Relaxed structures from a DFT study of the In vacancy at the In core of the Lomer edge dislocation in InP (F-43m)

They can include metastable forms and reference structures, such as a clean host or a free molecule. Learned potentials proposed many of the starting structures, and made any amorphous part.

The defect in the dipole's cell (In279P280, charge -3), relaxed in r2SCAN:
559
Lattice="20.6708 -20.9767 -2.0937 20.6722 20.9767 2.0832 0 0 16.707" pbc="T T T"
P 11.022 -5.306 -0.28
In 20.718 -18.77 -0.01
P 22.879 -17.27 -0.013
P 18.749 -17.207 -0.008
In 21.254 -12.764 -0.007
In 25.387 -12.797 -0.008
In 17.19 -12.647 -0.008
In 13.126 -12.459 -0.004
P 23.336 -11.252 -0.008
P 27.544 -11.347 -0.009
P 19.266 -11.2 -0.008
P 11.022 -11.107 -0.005
P 15.218 -11.098 -0.01
In 9.132 -6.868 0.015
In 12.912 -6.869 0.014
In 17.082 -6.793 -0.036
In 21.135 -6.72 -0.015
In 25.327 -6.722 -0.01
In 29.58 -6.653 -0.009
In 33.807 -6.653 -0.009
P 7.063 -5.42 -0.029
P 14.98 -5.419 -0.031
P 19.042 -5.212 -0.02
P 23.185 -5.219 -0.011
P 27.395 -5.176 -0.008
P 35.992 -5.176 -0.011
P 31.693 -5.076 -0.008
In 5.765 -0.865 -0.011
In 16.279 -0.865 -0.013
In 1.605 -0.771 -0.003
In 20.439 -0.772 -0.008
In 24.661 -0.74 -0.007
In 28.938 -0.657 -0.01
In 34.449 -0.657 -0.011
In 38.726 -0.739 -0.013
In 9.673 -1.152 0.086
In 12.371 -1.149 0.087
In 11.022 -4.207 1.959
P 20.247 -20.211 2.082
In 23.127 -15.79 2.077
In 19.01 -15.74 2.081
P 25.278 -14.311 2.078
P 21.118 -14.246 2.079
P 17.115 -14.087 2.08
In 27.537 -9.794 2.079
In 11.022 -9.72 2.099
In 15.186 -9.684 2.073
In 19.256 -9.736 2.071
In 23.341 -9.744 2.078
P 8.951 -8.322 2.079
P 13.093 -8.323 2.078
P 17.231 -8.23 2.058
P 21.282 -8.208 2.073
P 25.434 -8.249 2.077
P 29.611 -8.214 2.079
In 7.092 -4.029 2.074
In 14.952 -4.029 2.071
In 18.866 -3.766 2.083
In 22.991 -3.737 2.082
In 27.255 -3.659 2.081
In 36.132 -3.659 2.078
In 31.694 -3.515 2.079
P 9.093 -2.595 2.096
P 12.95 -2.595 2.095
P 5.282 -2.284 2.085
P 16.762 -2.284 2.083
P 20.854 -2.223 2.082
P 25.025 -2.211 2.082
P 38.361 -2.211 2.076
P 29.353 -2.115 2.079
P 34.033 -2.115 2.079
In 8.52 2.009 2.089
In 13.526 2.009 2.088
In 4.234 2.168 2.081
In 17.812 2.168 2.077
In 21.998 2.206 2.08
In 26.081 2.247 2.08
In 37.308 2.246 2.077
In 29.916 2.742 2.082
In 33.471 2.742 2.077
P 11.023 3.218 2.086
P 6.471 3.613 2.084
P 15.575 3.613 2.082
P 19.838 3.706 2.079
P 23.967 3.769 2.08
P 27.805 4.056 2.082
P 35.582 4.054 2.076
P 31.694 4.457 2.08
In 8.942 8.019 2.087
In 13.104 8.019 2.087
In 17.329 8.18 2.086
In 21.463 8.213 2.083
In 25.525 8.331 2.081
In 29.59 8.519 2.081
P 11.023 9.609 2.086
P 15.172 9.63 2.085
P 19.38 9.724 2.082
P 23.45 9.777 2.081
P 27.498 9.879 2.076
In 25.633 14.184 2.051
In 17.389 14.255 2.082
In 21.58 14.258 2.075
P 19.53 15.758 2.079
P 23.673 15.765 2.068
P 11.022 -5.501 4.15
P 25.485 12.747 4.145
In 20.711 -18.764 4.171
P 22.868 -17.259 4.17
P 18.744 -17.201 4.172
In 21.256 -12.765 4.166
In 25.388 -12.8 4.167
In 17.196 -12.648 4.169
In 13.135 -12.465 4.175
P 23.339 -11.253 4.166
P 27.545 -11.348 4.167
P 19.269 -11.196 4.16
P 11.022 -11.125 4.185
P 15.224 -11.096 4.166
In 8.98 -6.919 4.167
In 13.063 -6.919 4.166
In 17.166 -6.837 4.168
In 21.183 -6.738 4.17
In 25.351 -6.73 4.169
In 29.587 -6.656 4.168
In 33.8 -6.656 4.168
P 6.95 -5.441 4.17
P 15.094 -5.441 4.168
P 19.106 -5.231 4.171
P 23.222 -5.226 4.17
P 27.411 -5.177 4.17
P 35.976 -5.177 4.166
P 31.693 -5.075 4.168
In 9.656 -1.24 4.172
In 12.388 -1.24 4.172
In 5.743 -0.854 4.174
In 16.3 -0.853 4.171
In 1.586 -0.768 4.176
In 20.458 -0.769 4.171
In 24.674 -0.739 4.171
In 28.946 -0.657 4.168
In 34.442 -0.657 4.168
In 38.713 -0.738 4.165
P 7.949 0.617 4.173
P 14.095 0.617 4.172
P 3.772 0.734 4.176
P 18.272 0.734 4.172
P 22.469 0.765 4.171
P 26.679 0.832 4.169
P 36.709 0.832 4.166
P 30.576 1.364 4.171
P 32.81 1.363 4.167
In 11.023 4.812 4.176
In 6.656 5.106 4.174
In 15.39 5.106 4.172
In 19.589 5.187 4.169
In 23.706 5.237 4.169
In 27.696 5.492 4.17
In 35.691 5.491 4.165
In 31.694 5.812 4.169
P 8.92 6.449 4.174
P 13.126 6.449 4.173
P 17.438 6.665 4.171
P 21.599 6.73 4.168
P 25.6 6.891 4.17
P 29.588 7.121 4.169
P 33.8 7.121 4.167
In 11.023 11.175 4.174
In 15.179 11.183 4.173
In 19.374 11.233 4.168
In 23.459 11.241 4.16
In 27.53 11.293 4.159
P 17.282 12.728 4.169
P 13.105 12.763 4.173
P 21.434 12.769 4.163
In 19.725 17.24 4.173
In 23.85 17.211 4.171
P 21.862 18.754 4.17
P 23.447 9.782 6.25
P 20.247 -20.211 6.26
In 23.125 -15.785 6.262
In 19.012 -15.737 6.262
P 25.277 -14.308 6.258
P 21.116 -14.238 6.261
P 17.116 -14.084 6.26
In 19.282 -9.758 6.258
In 23.356 -9.752 6.258
In 27.544 -9.797 6.256
In 11.022 -9.702 6.262
In 15.201 -9.696 6.26
P 8.933 -8.32 6.263
P 13.111 -8.32 6.261
P 17.259 -8.258 6.26
P 25.445 -8.253 6.258
P 21.3 -8.22 6.258
P 29.615 -8.215 6.256
In 11.022 -4.129 6.262
In 7.075 -4.032 6.263
In 14.969 -4.032 6.261
In 18.88 -3.767 6.26
In 23.001 -3.739 6.259
In 27.26 -3.66 6.258
In 36.127 -3.66 6.256
In 31.694 -3.516 6.257
P 9.069 -2.577 6.262
P 12.975 -2.577 6.262
P 5.271 -2.284 6.264
P 16.773 -2.284 6.261
P 20.864 -2.222 6.26
P 25.032 -2.21 6.26
P 38.354 -2.209 6.254
P 29.356 -2.115 6.257
P 34.03 -2.115 6.257
In 8.512 2.007 6.263
In 13.533 2.007 6.262
In 4.222 2.182 6.265
In 17.823 2.182 6.261
In 22.005 2.212 6.261
In 26.084 2.248 6.259
In 37.305 2.247 6.255
In 29.916 2.744 6.26
In 33.471 2.743 6.255
P 11.023 3.215 6.262
P 6.465 3.615 6.263
P 15.58 3.615 6.262
P 19.849 3.717 6.263
P 23.972 3.775 6.26
P 27.805 4.057 6.259
P 35.581 4.056 6.254
P 31.694 4.458 6.258
In 8.941 8.017 6.262
In 13.104 8.017 6.261
In 17.328 8.176 6.26
In 21.461 8.212 6.255
In 25.52 8.33 6.258
In 29.581 8.512 6.259
P 11.023 9.607 6.261
P 15.172 9.628 6.261
P 19.377 9.724 6.256
P 27.492 9.881 6.252
In 25.55 14.14 6.255
In 17.366 14.247 6.261
In 21.533 14.239 6.259
P 23.61 15.746 6.259
P 19.494 15.751 6.26
In 25.388 -12.796 8.347
In 13.135 -12.464 8.349
P 27.546 -11.347 8.346
P 11.022 -11.123 8.339
In 21.183 -6.739 8.348
In 25.351 -6.73 8.347
In 29.587 -6.657 8.346
In 33.8 -6.656 8.346
P 19.106 -5.231 8.349
P 23.222 -5.226 8.347
P 27.411 -5.178 8.347
P 35.976 -5.178 8.344
P 31.693 -5.075 8.346
In 20.459 -0.768 8.349
In 24.674 -0.739 8.349
In 28.945 -0.657 8.347
In 34.442 -0.657 8.346
In 38.713 -0.738 8.343
P 18.272 0.734 8.349
P 22.469 0.765 8.35
P 26.679 0.832 8.348
P 36.709 0.832 8.345
P 30.576 1.363 8.348
P 32.81 1.362 8.344
In 11.023 4.812 8.349
In 23.705 5.24 8.35
In 27.691 5.489 8.35
In 35.696 5.488 8.344
In 31.694 5.814 8.346
P 25.599 6.894 8.35
P 29.583 7.117 8.347
P 33.805 7.117 8.345
In 11.023 11.173 8.35
In 19.36 11.225 8.348
In 23.434 11.22 8.348
In 27.515 11.282 8.347
P 17.271 12.724 8.349
P 25.457 12.719 8.347
P 21.416 12.757 8.348
In 19.714 17.239 8.349
In 23.835 17.21 8.348
P 21.852 18.755 8.348
In 20.718 -18.768 8.351
P 22.878 -17.268 8.351
P 18.75 -17.205 8.35
In 21.254 -12.76 8.352
In 17.195 -12.646 8.35
P 23.338 -11.25 8.351
P 19.267 -11.193 8.358
P 15.223 -11.094 8.356
In 8.98 -6.919 8.359
In 13.064 -6.919 8.357
In 17.166 -6.838 8.352
P 11.022 -5.501 8.375
P 6.95 -5.441 8.357
P 15.094 -5.441 8.355
In 9.657 -1.24 8.352
In 12.388 -1.24 8.353
In 5.743 -0.854 8.354
In 16.3 -0.854 8.351
In 1.585 -0.768 8.354
P 7.949 0.618 8.353
P 14.095 0.617 8.351
P 3.772 0.734 8.354
In 6.654 5.108 8.352
In 15.391 5.108 8.35
In 19.592 5.192 8.354
P 8.919 6.45 8.351
P 13.126 6.45 8.35
P 17.439 6.668 8.351
P 21.6 6.738 8.351
In 15.173 11.18 8.35
P 13.101 12.762 8.351
P 20.262 -20.219 10.44
In 23.127 -15.784 10.435
In 19.01 -15.737 10.437
P 25.278 -14.306 10.434
P 21.117 -14.243 10.438
P 17.114 -14.086 10.438
In 27.538 -9.793 10.435
In 11.022 -9.72 10.426
In 15.186 -9.684 10.449
In 19.256 -9.735 10.448
In 23.342 -9.743 10.44
P 8.951 -8.322 10.447
P 13.093 -8.322 10.446
P 21.282 -8.207 10.446
P 25.434 -8.248 10.439
P 29.611 -8.213 10.435
In 18.866 -3.766 10.437
In 22.991 -3.737 10.435
In 27.255 -3.659 10.436
In 36.132 -3.659 10.433
In 31.694 -3.515 10.435
P 9.094 -2.595 10.428
P 12.951 -2.595 10.43
P 5.282 -2.284 10.442
P 16.762 -2.284 10.439
P 20.854 -2.224 10.438
P 25.025 -2.212 10.438
P 38.361 -2.211 10.432
P 29.352 -2.116 10.435
P 34.033 -2.116 10.435
In 8.519 2.01 10.437
In 13.526 2.01 10.435
In 4.233 2.17 10.447
In 17.812 2.17 10.443
In 21.998 2.208 10.441
In 26.08 2.247 10.438
In 37.309 2.246 10.434
In 29.915 2.743 10.438
In 33.471 2.742 10.433
P 11.023 3.219 10.438
P 6.47 3.614 10.442
P 15.576 3.614 10.44
P 19.839 3.708 10.443
P 23.967 3.771 10.438
P 27.804 4.055 10.439
P 35.583 4.053 10.433
P 31.694 4.457 10.434
In 8.942 8.018 10.438
In 13.104 8.019 10.438
In 17.328 8.18 10.44
In 21.463 8.217 10.442
In 25.52 8.332 10.439
In 29.581 8.513 10.433
P 11.023 9.609 10.439
P 15.171 9.63 10.441
P 19.378 9.726 10.441
P 23.449 9.785 10.448
P 27.493 9.883 10.442
In 25.55 14.14 10.439
In 17.365 14.247 10.438
In 21.532 14.239 10.438
P 23.61 15.746 10.437
P 19.494 15.751 10.438
P 17.231 -8.229 10.463
In 7.092 -4.029 10.453
In 14.952 -4.029 10.451
In 11.022 -4.207 10.566
In 9.672 -1.151 12.437
In 12.371 -1.149 12.438
In 20.718 -18.765 12.524
P 22.876 -17.263 12.523
P 18.749 -17.205 12.525
In 21.254 -12.763 12.525
In 25.388 -12.796 12.523
In 17.191 -12.646 12.527
In 13.126 -12.458 12.527
P 23.337 -11.252 12.526
P 27.545 -11.346 12.523
P 19.266 -11.2 12.527
P 11.022 -11.107 12.529
P 15.218 -11.098 12.532
In 9.132 -6.868 12.511
In 12.912 -6.868 12.509
In 21.135 -6.719 12.534
In 25.327 -6.722 12.527
In 29.581 -6.653 12.523
In 33.807 -6.652 12.524
P 19.042 -5.212 12.54
P 23.186 -5.219 12.529
P 27.395 -5.176 12.526
P 35.992 -5.176 12.523
P 31.693 -5.076 12.523
In 5.764 -0.865 12.538
In 16.279 -0.865 12.535
In 1.605 -0.771 12.532
In 20.439 -0.771 12.527
In 24.661 -0.74 12.527
In 28.938 -0.657 12.525
In 34.449 -0.658 12.524
In 38.726 -0.739 12.521
P 7.924 0.639 12.538
P 14.121 0.64 12.537
P 3.791 0.717 12.541
P 18.253 0.717 12.537
P 22.454 0.756 12.53
P 26.669 0.827 12.526
P 36.719 0.828 12.523
P 30.575 1.36 12.525
P 32.81 1.359 12.52
In 11.023 4.816 12.524
In 6.656 5.113 12.526
In 15.39 5.113 12.525
In 19.59 5.193 12.527
In 23.706 5.239 12.525
In 27.696 5.493 12.526
In 35.691 5.492 12.52
In 31.694 5.812 12.521
P 8.921 6.452 12.528
P 13.125 6.453 12.527
P 17.439 6.67 12.527
P 21.6 6.734 12.527
P 25.601 6.892 12.527
P 29.588 7.122 12.523
P 33.8 7.121 12.522
In 11.023 11.176 12.528
In 15.179 11.184 12.529
In 19.374 11.234 12.531
In 23.46 11.243 12.538
In 27.53 11.294 12.535
P 17.282 12.729 12.53
P 13.105 12.764 12.529
P 21.434 12.77 12.535
In 19.724 17.24 12.525
In 23.85 17.211 12.525
P 21.862 18.754 12.526
In 17.082 -6.793 12.557
P 7.063 -5.419 12.556
P 14.98 -5.42 12.554
P 25.485 12.748 12.55
P 11.022 -5.305 12.805
P 20.262 -20.22 14.608
In 23.127 -15.784 14.611
In 19.011 -15.739 14.613
P 25.278 -14.307 14.612
P 21.116 -14.243 14.613
P 17.114 -14.088 14.612
In 27.537 -9.792 14.611
In 11.022 -9.685 14.616
In 15.159 -9.675 14.615
In 19.259 -9.745 14.613
In 23.341 -9.744 14.613
P 8.951 -8.288 14.617
P 13.093 -8.288 14.615
P 17.229 -8.253 14.614
P 21.279 -8.211 14.613
P 25.432 -8.249 14.612
P 29.611 -8.213 14.611
In 7.657 -4.033 14.617
In 14.385 -4.033 14.615
In 18.634 -3.745 14.614
In 22.899 -3.729 14.612
In 27.22 -3.656 14.612
In 36.166 -3.655 14.609
In 31.694 -3.512 14.611
P 9.855 -2.587 14.615
P 12.188 -2.585 14.616
P 5.662 -2.365 14.617
P 16.38 -2.364 14.614
P 20.698 -2.251 14.613
P 24.963 -2.222 14.613
P 38.423 -2.221 14.608
P 29.332 -2.121 14.611
P 34.053 -2.121 14.611
In 8.52 2.028 14.616
In 13.526 2.028 14.615
In 4.232 2.181 14.618
In 17.813 2.181 14.614
In 21.998 2.211 14.614
In 26.081 2.249 14.612
In 37.309 2.248 14.609
In 29.916 2.742 14.613
In 33.47 2.741 14.608
P 11.024 3.224 14.616
P 6.468 3.624 14.617
P 15.578 3.624 14.615
P 19.841 3.713 14.615
P 23.968 3.771 14.613
P 27.806 4.056 14.613
P 35.581 4.054 14.608
P 31.694 4.457 14.61
In 8.942 8.02 14.617
In 13.104 8.02 14.616
In 17.329 8.18 14.616
In 21.462 8.214 14.614
In 25.525 8.331 14.616
In 29.59 8.519 14.611
P 11.023 9.61 14.617
P 15.172 9.631 14.617
P 19.38 9.725 14.616
P 23.45 9.778 14.616
P 27.498 9.879 14.618
In 25.634 14.184 14.644
In 17.389 14.255 14.618
In 21.58 14.258 14.623
P 19.53 15.758 14.619
P 23.673 15.765 14.628
P 7.925 0.638 16.694
P 14.121 0.639 16.693
P 3.791 0.716 16.694
P 18.253 0.716 16.69
P 22.454 0.756 16.697
P 26.669 0.828 16.698
P 36.718 0.828 16.696
P 30.575 1.36 16.701
P 32.81 1.359 16.696
In 11.023 4.816 16.708
In 6.656 5.113 16.707
In 15.39 5.113 16.706
In 19.59 5.192 16.703
In 23.706 5.238 16.701
In 27.698 5.493 16.701
In 35.689 5.492 16.696
In 31.694 5.812 16.699
P 8.921 6.452 16.705
P 13.125 6.452 16.705
P 17.439 6.669 16.704
P 21.6 6.733 16.702
P 25.601 6.889 16.702
P 29.588 7.122 16.699
P 33.799 7.122 16.698
In 11.023 11.177 16.705
In 15.18 11.185 16.705
In 19.375 11.233 16.703
In 23.457 11.233 16.702
In 27.557 11.302 16.701
P 17.284 12.728 16.703
P 25.487 12.725 16.701
P 13.105 12.764 16.705
P 21.436 12.766 16.702
In 19.816 17.248 16.703
In 24.08 17.232 16.701
P 22.017 18.727 16.702
